Sr2CuO2I (R-3m) | r2SCAN+rVV10 | energy of formation -2.2 eV/atom
Br2 Cl1 Cs3 (Immm, no. 71) | GGA-PBE | energy of formation -1.9 eV/atom